First-principles data

compound  symmetry  system  functional  remark  result
MgZnSe2  P4/mmm  -  SevenNet-0 (machine-learned potential)  -  G_VRH 31.88 GPa; polycrystalline Young's modulus (Hill) 82.60 GPa; C11 111.5 GPa; C12 39.38 GPa; C13 50.44 GPa; C33 102.7 GPa
Cd3Be2Se5  Imm2  -  r2SCAN  -  formation enthalpy -0.8 eV/atom
Fe4CoPt3B4  Amm2  -  r2SCAN  -  DOS near EF (about ±0.4 eV) 0.489 states/eV per atom; spin polarization near the Fermi level -46.27 %; largest local spin magnetic moment μ_spin 2.998 Bohr magnetons
MnFe2Al4  R-3m  -  HSE06  -  DOS near EF (about ±0.2 eV) 0.213 states/eV per atom; spin polarization near the Fermi level -4.55 %; largest local spin magnetic moment μ_spin 3.559 Bohr magnetons
La2InTe  R-3m  C2/m-ordered  RPA@r2SCAN  doubtful: it includes the strain energy of another functional's geometry  ΔE vs. R-3m order 0.078 meV/atom
Y2NbCu6  P6/mmm  -  PET-OMat-S (machine-learned potential)  -  C44 23.98 GPa; Poisson's ratio (Voigt–Reuss–Hill average) 0.360; longitudinal wave velocity of the polycrystalline aggregate 4.169 km/s; vt (polycrystal) 1.948 km/s; θD from elastic constants 257.1 K
SbNO  I212121  uniaxial strain ∥ [001]: -4.5%, transverse dimensions constant  r2SCAN  -  electron effective mass 0.42 mₑ
chlorogermane  Cmc21  pressurized to 3 GPa  DD-r2SCANH  -  calculated Eg 7.3 eV